Simulation summary

HfZr2Se6 (P-3m1) was studied in HSE06, where its calculated E_gap equals 0.86 eV.
Ga₂SnTe (I4̄2d) was studied in HSE06, where its calculated E_gap equals 0.57 eV.